Calculated properties

Task: estimate the r²SCAN result for the Ta$_{V}$ defect in yttrium vanadate (I4$_1$/amd, #141) (1 out of 6).
Answer: a 7.153 Å, unit cell dimension c 6.363 Å, average distance from the dopant site to its 4 nearest neighbors 1.841 Å and atomic volume change ΔΩ/Ω$_0$ 1.702 %

Q: What does r²SCAN+D3(BJ) give for TaSn4Se10 (P-3m1)?
A: The a is 3.760 Å and the unit cell dimension c is 31.17 Å.

Task: estimate the r²SCAN result for Ta$_3$ZrC$_4$ (Pmmm, #47).
Answer: a 3.190 Å, unit cell dimension b 4.516 Å and unit cell dimension c 6.403 Å

Q: What does r²SCAN give for P substituting for S (site 2 of 3) in BeY3CrS7 (P63) (1 in 14) (remark: not the ground state)?
A: The a is 9.548 Å, the unit cell dimension c is 6.056 Å, the average distance from the dopant site to its 2 nearest neighbors is 2.363 Å and the atomic volume change ΔΩ/Ω$_0$ is 0.259 %.

Q: What does HSE06 give for vanadium at the Ti position in karrooite (magnesium dititanate) (Cmcm, #63) (1 out of 12)?
A: The a is 3.716 Å, the unit cell dimension b is 9.679 Å, the unit cell dimension c is 10.00 Å, the average distance from the dopant site to its 6 nearest neighbors is 1.953 Å and the atomic volume change ΔΩ/Ω$_0$ is -0.238 %.

Task: estimate the r²SCAN result for Si substituting for C in TiNbGaC (P-6m2) (12.5% Si).
Answer: a 3.133 Å, unit cell dimension c 13.55 Å, average distance from the dopant site to its 6 nearest neighbors 2.332 Å and atomic volume change ΔΩ/Ω$_0$ 3.254 %

Q: What does r²SCAN give for the Li$_{Cu}$ defect in In$_2$Cu$_2$Sb (C2/m, #12) (1 out of 12)?
A: The a is 9.856 Å, the unit cell dimension b is 3.503 Å, the unit cell dimension c is 6.339 Å, the average distance from the dopant site to its 8 nearest neighbors is 2.975 Å and the atomic volume change ΔΩ/Ω$_0$ is 0.244 %.

Task: estimate the r²SCAN result for Cu7Zn2Ga2 (Imm2).
Answer: a 3.980 Å, unit cell dimension b 11.04 Å, unit cell dimension c 6.383 Å, density ρ 8.463 g/cm^3, mean nearest-neighbour (NN) spacing 2.477 Å and minimum atomic pair distance r$_{min}$ 2.438 Å